Calculated properties

When Nb_Ge (6-fold site) in titanite-type CaGe₂O₅ (C2/c, No. 15) (1 of 8 replaced) is calculated with BLYP (remark: doubtful: it includes the strain energy of another functional's geometry), the energy of substitution is -2.9 eV.
We ran SCAN+rVV10 on a tetragonal Mg₂Sc₂Cu(110) slab (I4/mmm, No. 139) (thickness t = 9.2 Å) and found that its computed band-gap energy is 0.0 eV.
When neutral v_O (site 1 of 4) in monoclinic MgV₂P₂O₁₀ (C2/m, No. 12) (30 atoms per supercell) is calculated with PBEsol, the total magnetization of the cell is 6 Bohr magnetons.
We ran HSE06+D3(BJ) on neutral V_Ga (site 7 of 8) in monoclinic ordered GaTe₀.₅Se₀.₁₂₅S₀.₃₇₅ (Pm, No. 6) (32-atom cell, μ_i = μ_i(pure element)) (remark: doubtful: it includes the strain energy of another functional's geometry) and found that its ΔE_f is 2.4 eV.